First-principles data

RPBE gives the jump of one host Rh atom into a neighboring Rh vacancy in rhodium silicide [P213] (2.89 Å hop along (-0.19, -0.31, 0.5) in fractional coordinates) (remark: not checked against measurements) an energy barrier of 2.53 eV.